First-principles data

Calculations on AlSiSr (I4₁md, tetragonal) with OFR2 (remark: doubtful: it includes the strain energy of another functional's geometry) yield a formation energy of -0.42 eV atom⁻¹. With PET-OMAD-S (machine-learned potential), we obtain for Ga₄Sb₂SnTe (I4̄2m, tetragonal) a formation energy of -0.13 eV atom⁻¹. Calculations on LaRu2RhB2 (Cmmm) with DFT-HSE06 (remark: doubtful: it includes the strain energy of another functional's geometry) yield a formation energy of -0.68 eV atom⁻¹. With DFT-r2SCAN, we obtain for FePt₄Ru₃ (I4/mmm, tetragonal) (remark: not the ground state; doubtful) a formation energy of -0.03 eV atom⁻¹. Calculations on La3Zn2Sn2 (Immm) with MS2 (remark: doubtful: it includes the strain energy of another functional's geometry) yield a formation energy of -0.68 eV atom⁻¹. With DFT (LDA), we obtain for AgNiP (P-6m2) a formation energy of -0.05 eV atom⁻¹. Calculations on Pd₄TaW (P4/mmm, tetragonal) with DFT-PBEsol yield a formation energy of -0.22 eV atom⁻¹. With DFT-HSE06, we obtain for GaHfScZn (P4mm, tetragonal) (remark: doubtful: it includes the strain energy of another functional's geometry) a formation energy of -0.41 eV atom⁻¹. Calculations on Ti3Ni (P4/mmm) with DFT-HSE06 yield a formation energy of -0.15 eV atom⁻¹. With rev-vdW-DF2, we obtain for Rh3CuTi4 (P4/mmm) a formation energy of -0.57 eV atom⁻¹. With DFT-HSE06, we obtain for Cu₂MgSnTe₄ (I4̄2m, tetragonal) a formation energy of -0.45 eV atom⁻¹. With rev-vdW-DF2, we obtain for BiOS₂Sc (Ima2, orthorhombic) (remark: doubtful: it includes the strain energy of another functional's geometry) a formation energy of -1.66 eV atom⁻¹. Calculations on CuF₂O₂Sr₂ (I4/mmm, tetragonal) with DFT-r2SCAN yield a formation energy of -2.90 eV atom⁻¹. Calculations on In₃MgNi₂Rh₂ (Fmmm, orthorhombic) with DFT-HSE06 yield a formation energy of -0.46 eV atom⁻¹. With DFT (LDA), we obtain for Al2SSe2 (C2/m) a formation energy of -0.96 eV atom⁻¹. With r2SCAN+rVV10, we obtain for Al₂CoCu (Cmme, orthorhombic) (remark: doubtful: it includes the strain energy of another functional's geometry) a formation energy of -0.37 eV atom⁻¹.